PET-OMat-S (machine-learned potential) gives Hᵢ⁰ in tetragonal Nb₅Ge₂Sb (I4/mcm) (32-atom cell, from the pure elements) a ΔE_f of -0.36 eV.
DFT-HSE06 gives Sn_{Bi} in tetragonal PtPb₃Bi (P4₂/mnm) (1 in 8) a DOS near E_F (about ±0.4 eV) of 0.362 states/eV per atom.
DFT-r2SCAN gives tetragonal RbKCaH₄ (I4mm) a m_e* of 0.81 m_0.
HSE06+D3 predicts that a free-standing 2D crystal of monoclinic SnSSe (C2/c) (1 layer) has an average nearest-neighbor distance ⟨d_NN⟩ of 2.598 Å, a thickness d from the bottommost to the topmost atom of 3.171 Å, an a of 6.455 Å and a b-axis length of 7.457 Å.